Calculated properties

Zr₃SnN₂ (P6₃/mmc, no. 194), (101̄0) surface by RPBE → DFT-RPBE adsorption energy E_ads of N -0.61 eV
antimonyl bromide (SbOBr) (P4/nmm, no. 129), (001) surface by band alignment (HSE06, as a correction to r²SCAN+rVV10) → CBM energy above the H⁺/H₂ level at pH 7 (HSE06) -0.71 eV, VBM offset below the O₂/H₂O redox level at pH 7 (HSE06) 1.71 eV, limiting overpotential available for splitting neutral water on the most stable crystal face at the HSE06 level -0.71 eV
Cu₂HgSnTe₄ (I4̄2m, no. 121) by r²SCAN+rVV10 → crystallographic density D_x 6.68 g/cm^3, signed distance to the hull of all other phases (positive above) 2 meV per atom, E_coh 2.98 eV/atom; vs lab value: density 6.7539 g/cm³ (tetragonal, calculated from lattice parameters, X-ray diffraction)
HfSnO4 (P2/c) by PBE0, of the electrons alone, at long wavelengths → refractive index (RI) 1.998, birefringence 0.053